Q: What does r2SCAN give for Al1 Au11 Ca1 (space group C2/m)?
A: The ħω_p (intraband, unscreened) is 5.20 eV, the minimum unscreened plasma energy over polarizations is 4.42 eV, the negative of the ratio of the real to the imaginary part of the permittivity at 633 nm is 1.1, the total solar absorptance of an opaque surface is 29 %, the daylight transmittance of a 10 nm film is 35 % and the hyperbolic window width is 0.00 eV.

Q: What does r2SCAN give for Co3 In2 Ta1 (space group P4/mmm)?
A: The abs(CQ) for In is 87.1 MHz and the maximum indium nuclear quadrupole resonance (NQR) frequency is 14.5 MHz.

Task: estimate the r2SCAN result for Mg1 Sr3 Zn8 (space group R3m).
Answer: N_4d(EF) of Sr in states/(eV·Sr atom) 0.82 and N_3d(EF) of Zn in states/(eV·Zn atom) 0.007

Q: What does r2SCAN give for Cu1 Pt1 Sc1 (space group Cmcm)?
A: The abs(CQ) for Cu is 16.5 MHz and the maximum copper nuclear quadrupole resonance (NQR) frequency is 8.28 MHz.